Relaxed structures from a DFT study of these cases:
- Mg in place of one Si atom in the top plane of the Si/Ti-terminated C54-TiSi2(131) surface; axes a < b < c
- Mg in place of one Si atom 0.5 Å below the Si/Ti-terminated C54-TiSi2(131) surface; axes a < b < c
- Mg in place of one Si atom 2.8 Å below the Si/Ti-terminated C54-TiSi2(131) surface; axes a < b < c
- Mg in place of one Si atom 4.6 Å below the Si/Ti-terminated C54-TiSi2(131) surface; axes a < b < c

They can include metastable forms, forms that only their symmetry keeps from distorting, and reference structures, such as a clean host or a free molecule. Many lattices were held, and may come from another functional. Learned potentials proposed many of the starting structures, and made any amorphous part.

A slab (1 Mg, 39 Si and 20 Ti atoms), relaxed in rev-vdW-DF2 with the first 18 atoms held:
60
Lattice="8.3057 0 0 -4.139 8.8658 0 0 0 23.3" pbc="T T F"
Si -1.577 3.965 5.5
Si 1.216 3.954 5.54
Ti 3.972 3.96 5.52
Ti -2.25 8.393 5.52
Si 0.507 8.398 5.5
Si 3.299 8.387 5.54
Si 0.493 1.588 6.075
Si 3.285 1.577 6.115
Ti 6.042 1.582 6.095
Ti -0.18 6.015 6.095
Si 2.576 6.021 6.075
Si 5.368 6.01 6.115
Ti -0.194 3.316 7.821
Si 2.562 3.321 7.801
Si 5.355 3.31 7.841
Si -0.868 7.743 7.841
Ti 1.889 7.749 7.821
Si 4.646 7.754 7.801
Si 4.608 0.955 8.329
Si -1.614 5.391 8.323
Ti 1.863 0.941 8.369
Si 7.424 0.931 8.385
Si 1.197 5.367 8.389
Ti 3.947 5.374 8.362
Si 1.184 2.662 10.136
Ti 3.95 2.676 10.101
Si 6.712 2.665 10.094
Ti -2.27 7.108 10.109
Si 0.482 7.106 10.098
Si 3.269 7.097 10.132
Si 0.462 0.298 10.669
Si 3.26 0.298 10.701
Ti 6.007 0.289 10.685
Ti -0.215 4.735 10.68
Si 2.543 4.74 10.666
Si 5.336 4.734 10.68
Ti -0.196 2.019 12.44
Si 2.539 2.045 12.373
Si 5.337 2.003 12.433
Ti 1.866 6.475 12.431
Si 4.622 6.477 12.385
Si -0.903 6.454 12.463
Si -1.628 4.056 12.936
Si 1.193 4.077 13.047
Ti 3.93 4.097 12.963
Ti -2.299 8.539 12.986
Si 0.411 8.502 13.021
Si 3.302 8.498 13.075
Si 6.594 1.443 14.635
Ti -2.305 5.78 14.628
Si 0.345 5.875 14.612
Si 1.24 1.409 14.743
Ti 3.968 1.465 14.658
Si 3.267 5.832 14.691
Ti -0.274 3.442 15.22
Si 2.514 3.533 15.242
Ti 1.826 7.891 15.225
Si 5.252 3.526 15.266
Si 4.584 7.856 15.303
Mg -1.117 8.07 16.074

A slab (1 Mg, 39 Si and 20 Ti atoms), relaxed in rev-vdW-DF2 with the first 18 atoms held:
60
Lattice="8.3057 0 0 -4.139 8.8658 0 0 0 23.3" pbc="T T F"
Si -1.577 3.965 5.5
Si 1.216 3.954 5.54
Ti 3.972 3.96 5.52
Ti -2.25 8.393 5.52
Si 0.507 8.398 5.5
Si 3.299 8.387 5.54
Si 0.493 1.588 6.075
Si 3.285 1.577 6.115
Ti 6.042 1.582 6.095
Ti -0.18 6.015 6.095
Si 2.576 6.021 6.075
Si 5.368 6.01 6.115
Ti -0.194 3.316 7.821
Si 2.562 3.321 7.801
Si 5.355 3.31 7.841
Si -0.868 7.743 7.841
Ti 1.889 7.749 7.821
Si 4.646 7.754 7.801
Si 4.61 0.958 8.333
Si -1.615 5.39 8.311
Ti 1.866 0.938 8.369
Si 7.425 0.931 8.385
Si 1.201 5.364 8.385
Ti 3.944 5.373 8.364
Si 1.191 2.653 10.146
Ti 3.941 2.675 10.117
Si 6.7 2.663 10.085
Ti -2.267 7.11 10.095
Si 0.49 7.106 10.093
Si 3.272 7.092 10.14
Si 0.463 0.294 10.67
Si 3.256 0.302 10.718
Ti 6.023 0.291 10.699
Ti -0.208 4.714 10.665
Si 2.529 4.736 10.67
Si 5.33 4.735 10.661
Ti -0.236 2.036 12.411
Si -0.859 6.441 12.4
Si 4.637 6.461 12.37
Si 2.484 2.019 12.49
Si 5.337 2.004 12.46
Ti 1.907 6.474 12.469
Si -1.652 4.075 12.882
Ti 3.91 4.093 12.933
Ti -2.272 8.481 12.957
Si 0.451 8.513 12.954
Si 1.161 4.066 13.086
Si 3.376 8.522 13.147
Ti -2.239 5.774 14.594
Si 0.377 5.946 14.646
Ti 3.987 1.391 14.686
Si 6.623 1.499 14.705
Si 3.311 5.774 14.764
Mg 1.058 1.286 15.166
Si 2.534 3.539 15.244
Ti -0.436 3.663 15.243
Ti 1.839 7.919 15.223
Si 5.165 3.548 15.27
Si -1.071 7.999 15.291
Si 4.632 7.647 15.418

A slab (1 Mg, 39 Si and 20 Ti atoms), relaxed in rev-vdW-DF2 with the first 18 atoms held:
60
Lattice="8.3057 0 0 -4.139 8.8658 0 0 0 23.3" pbc="T T F"
Si -1.577 3.965 5.5
Si 1.216 3.954 5.54
Ti 3.972 3.96 5.52
Ti -2.25 8.393 5.52
Si 0.507 8.398 5.5
Si 3.299 8.387 5.54
Si 0.493 1.588 6.075
Si 3.285 1.577 6.115
Ti 6.042 1.582 6.095
Ti -0.18 6.015 6.095
Si 2.576 6.021 6.075
Si 5.368 6.01 6.115
Ti -0.194 3.316 7.821
Si 2.562 3.321 7.801
Si 5.355 3.31 7.841
Si -0.868 7.743 7.841
Ti 1.889 7.749 7.821
Si 4.646 7.754 7.801
Si 4.609 0.953 8.324
Si -1.621 5.388 8.33
Ti 1.87 0.945 8.375
Si 7.423 0.936 8.397
Si 1.198 5.362 8.38
Ti 3.95 5.367 8.368
Si 6.684 2.646 10.141
Si 1.18 2.673 10.146
Ti 3.912 2.703 10.053
Ti -2.264 7.113 10.12
Si 0.481 7.091 10.097
Si 3.284 7.083 10.127
Ti 6.034 0.231 10.63
Si 0.468 0.318 10.663
Si 3.302 0.328 10.736
Ti -0.227 4.736 10.682
Si 2.532 4.755 10.672
Si 5.332 4.708 10.754
Si 2.594 2.09 12.424
Si -0.899 6.484 12.45
Ti 1.858 6.477 12.448
Si 4.608 6.545 12.4
Mg 5.326 2.049 12.457
Ti -0.133 2.055 12.471
Si -1.572 4.176 12.958
Ti 3.865 4.237 13.037
Si 0.416 8.494 13.017
Ti -2.322 8.577 12.984
Si 3.19 8.579 13.02
Si 1.208 4.106 13.096
Ti -2.336 5.857 14.673
Si 0.325 5.896 14.691
Si 3.213 5.912 14.738
Si 1.21 1.423 14.751
Ti 3.88 1.368 14.787
Si 6.636 1.394 14.832
Si 5.32 3.452 15.104
Ti -0.269 3.467 15.25
Si -3.72 7.973 15.24
Si 2.482 3.515 15.315
Si -1.016 7.928 15.327
Ti 1.766 7.901 15.29

A slab (1 Mg, 39 Si and 20 Ti atoms), relaxed in rev-vdW-DF2 with the first 18 atoms held:
60
Lattice="8.3057 0 0 -4.139 8.8658 0 0 0 23.3" pbc="T T F"
Si -1.577 3.965 5.5
Si 1.216 3.954 5.54
Ti 3.972 3.96 5.52
Ti -2.25 8.393 5.52
Si 0.507 8.398 5.5
Si 3.299 8.387 5.54
Si 0.493 1.588 6.075
Si 3.285 1.577 6.115
Ti 6.042 1.582 6.095
Ti -0.18 6.015 6.095
Si 2.576 6.021 6.075
Si 5.368 6.01 6.115
Ti -0.194 3.316 7.821
Si 2.562 3.321 7.801
Si 5.355 3.31 7.841
Si -0.868 7.743 7.841
Ti 1.889 7.749 7.821
Si 4.646 7.754 7.801
Si 4.625 0.94 8.317
Ti 3.911 5.386 8.293
Ti 1.871 0.934 8.382
Si 7.417 0.932 8.395
Si -1.632 5.385 8.397
Si 1.191 5.367 8.396
Ti 3.912 2.598 10.072
Si 6.737 2.634 10.088
Si 1.189 2.655 10.134
Si 0.483 7.109 10.089
Si 3.316 7.06 10.15
Ti -2.256 7.205 10.098
Si 0.456 0.325 10.698
Si 3.261 0.302 10.715
Ti 6.017 0.275 10.703
Ti -0.137 4.72 10.713
Si 2.604 4.711 10.696
Mg 5.332 4.735 10.727
Si 2.534 2.069 12.395
Si 5.319 2.069 12.408
Si -0.968 6.446 12.413
Ti 1.83 6.485 12.428
Ti -0.224 2.048 12.462
Si 4.571 6.534 12.46
Si -1.637 4.08 13.033
Si 0.415 8.53 12.972
Ti -2.309 8.574 12.994
Si 1.198 4.088 13.091
Ti 3.886 4.117 13.128
Si 3.255 8.52 13.07
Si 1.193 1.426 14.733
Ti 3.911 1.428 14.672
Si 6.551 1.472 14.669
Ti -2.334 5.85 14.694
Si 0.314 5.907 14.677
Si 3.213 5.921 14.737
Ti -0.282 3.479 15.271
Si 2.45 3.525 15.308
Ti 1.753 7.933 15.256
Si -3.711 7.983 15.29
Si -1.011 7.974 15.301
Si 5.293 3.517 15.365
